Cl4 Cr1 Fe2 In1 O4, two-dimensional crystal by RPBE (remark: not the ground state; doubtful: it includes the strain energy of another functional's geometry) => alloy formation energy referenced to the corresponding InCr3O4Cl4 and InFe3O4Cl4 sheets -3.081 meV/atom